Simulation summary

Compound & Symmetry & Functional & Average interband ε₂ between 800 and 2500 nm \\
\hline
rhombohedral yttrium carbide (Y$_3$C$_2$) & R$\bar{3}$c, #167 & r2SCAN & 11 \\
hexagonal intermetallic YbAgBi & P6$_3$mc, #186 & r2SCAN+rVV10 & 14 \\